Simulation summary

* regular Si-O bonding site near the all-amorphous interface of Al2O3 on SiO2, 0.4 Å into the amorphous Al2O3 from interface 1, total charge 0, reaction: Si-O + H2 → Si-H + H-O: DFT (r2SCAN) (remark: one path at one site in one model; more than one step, with one saddle converged; not checked against measurements) forward barrier 3.02 eV, reverse barrier 2.19 eV
* amorphous In-Zn oxide (In:Zn = 1:1), In atom (bonded to 6 O; 3.77 Å from the defect) at an O vacancy (charge +2; the missing O was bonded to 2 In and 2 Zn; nearest metals In at 2.1 Å, In at 2.2 Å, Zn at 2.4 Å, Zn at 2.7 Å and Zn at 3.3 Å): DFT (r2SCAN) (remark: not checked against measurements; a learned potential made the glass; without the cell's charged background, about 0.2 eV higher per unit of positive charge; with the core hole its sign may differ) initial-state In 1s binding-energy shift (relative to its element's mean in the defect-free film) -0.25 eV, initial-state In 1s binding-energy shift (relative to the same atom without the defect) 0.17 eV